DFT results

[r2SCAN] KSn2(AsO4)3 (space group R-3c): valence-band separation E_v1 − E_v2 = 0.00 eV